First-principles data

Crystal & Space group & Method & Formation energy [eV per atom] \\
\hline
trigonal WTiC & P3m1 & PET-OMat-S (machine-learned potential) & -0.5 \\
rhombohedral Zn4PbSe5 & R3m & GGA-PBEsol & -0.6 \\